Simulation summary

Ra3P2S8 in P-3m1; r²SCAN+SOC; E_g (r2SCAN+SOC) 2.45 eV
TaMg2N3 in C2/c, monoclinic; r²SCAN+SOC; E_g (r2SCAN+SOC) 2.00 eV
RbY3F10 in Fm-3m; r²SCAN+SOC; E_g (r2SCAN+SOC) 7.77 eV
Ba3Sb2 in I-42d, tetragonal; r²SCAN+SOC; E_g (r2SCAN+SOC) 0.27 eV
CeCs4O4 in C2/m, monoclinic; r²SCAN+SOC; E_g (r2SCAN+SOC) 2.43 eV
NaLi2Sb in Fm-3m; r²SCAN+SOC; E_g (r2SCAN+SOC) 1.00 eV
Li2SrSnO4 in I-42m; r²SCAN+SOC; E_g (r2SCAN+SOC) 3.48 eV
MgKSb in P4/nmm, tetragonal; r²SCAN+SOC; E_g (r2SCAN+SOC) 1.56 eV
BaTa2O6 in Pmma; r²SCAN+SOC; E_g (r2SCAN+SOC) 3.04 eV; vs lab value: BaTa2O6 (orthorhombic): band gap 4.1 eV
YICl2 in C2/m, monoclinic; r²SCAN+SOC; E_g (r2SCAN+SOC) 3.55 eV
C3H7NO7Zn in P212121, orthorhombic; r²SCAN+SOC; E_g (r2SCAN+SOC) 4.81 eV
Al2Fr3H9 in P63/mmc, hexagonal; r²SCAN+SOC; E_g (r2SCAN+SOC) 3.56 eV
Tl2Te3O7 in P-1, triclinic; r²SCAN+SOC; E_g (r2SCAN+SOC) 3.00 eV
ZrBa2GeO6 in Fm-3m, cubic; r²SCAN+SOC; E_g (r2SCAN+SOC) 4.48 eV
Ca2OBrF in C2/m, monoclinic; r²SCAN+SOC; E_g (r2SCAN+SOC) 4.34 eV
H-LaBO3 in P21/m, monoclinic; r²SCAN+SOC; E_g (r2SCAN+SOC) 4.75 eV
Ge in P43212; r²SCAN+SOC; E_g (r2SCAN+SOC) 0.70 eV
ordered Mg0.5Cd0.5SiP2 in I-4, tetragonal; r²SCAN+SOC; E_g (r2SCAN+SOC) 1.72 eV
KAsP2O8 in P-3, trigonal; r²SCAN+SOC; E_g (r2SCAN+SOC) 4.23 eV
C15H12F2N4O in P-1; r²SCAN+SOC; E_g (r2SCAN+SOC) 2.73 eV
RbMgVO4 in F-43m; r²SCAN+SOC; E_g (r2SCAN+SOC) 4.09 eV
Sr2Ba2P2O in I4/mmm, tetragonal; r²SCAN+SOC; E_g (r2SCAN+SOC) 0.87 eV
TlK2SbCl6 in R3, rhombohedral; r²SCAN+SOC; E_g (r2SCAN+SOC) 2.46 eV
ordered Ga0.75Al0.25N in Pm, monoclinic; r²SCAN+SOC; E_g (r2SCAN+SOC) 2.89 eV; vs lab value: Ga0.75Al0.25N (alloy): optical gap 4.2 eV (film, nanostructure, 10 K, approximate absorption edge, waveguide layer in GaN quantum dot heterostructure, photoluminescence excitation)
C9H14CdN3NaO10 in P-1, triclinic; r²SCAN+SOC; E_g (r2SCAN+SOC) 5.18 eV
CsAsIF3 in C2/m; r²SCAN+SOC; E_g (r2SCAN+SOC) 3.48 eV
alpha-Li3BO3; r²SCAN+SOC; E_g (r2SCAN+SOC) 6.13 eV
InCuI2Br2 in P1, triclinic; r²SCAN+SOC; E_g (r2SCAN+SOC) 1.47 eV
C9H8MgN2O6 in Cc; r²SCAN+SOC; E_g (r2SCAN+SOC) 3.72 eV
Ti2Ca5N6 in C2/c, monoclinic; r²SCAN+SOC; E_g (r2SCAN+SOC) 2.19 eV
C10H14N2O6S2 in P21/c, monoclinic; r²SCAN+SOC; E_g (r2SCAN+SOC) 3.08 eV
NbC2H6SeCl5 in Cmc21, orthorhombic; r²SCAN+SOC; E_g (r2SCAN+SOC) 1.86 eV